{"compound": "HfTe", "space_group": "No. 194", "method": "MS2", "remark": "doubtful: it includes the strain energy of another functional's geometry", "enthalpy of formation [eV per atom]": -0.7}